Task: estimate the r2SCAN+rVV10 result for Ba3Rh2Bi4 (No. 12).
Answer: absorption cross section per particle volume (C_abs/V) for a small sphere immersed in water, 400 to 700 nm 18 μm²/μm³ and absorption cross section per particle volume (C_abs/V) for a small sphere immersed in water, 700 to 1350 nm 5.6 μm²/μm³